Crystal; System; Method; Remark; Homogeneous-switching coercive field from the path's steepest slope, forward [MV/cm]; Intrinsic coercive field for backward switching, from the steepest slope of the energy path [MV/cm]
Si-doped wurtzite AlN with Si on 6.25% of cation sites and charge-compensating vacancies on 2.08% of cation sites; (0001) film with ε_xx = ε_yy = +1% in the film plane, one Al44Si3N48 SQS supercell, all dipoles reversed together via the layered hexagonal structure; PBEsol; "the same calculation in r2SCAN+rVV10 missed its lab check; real films switch at far lower fields"; 29.5; 29.5
polar orthorhombic (Pca21) HfO2 with Al on 12.5% of the cation sites and compensating vacancies on 3.12% of the O sites; (001) film at -2% biaxial strain, one quasi-random Hf28Al4O62 cell, uniform polarization reversal with the polar and spacer layers swapping roles; r²SCAN; "the same calculation in r2SCAN+rVV10 missed its lab check; a more distorted form of the stress-free polar phase is lower; real films switch at far lower fields"; 5.8; 7.3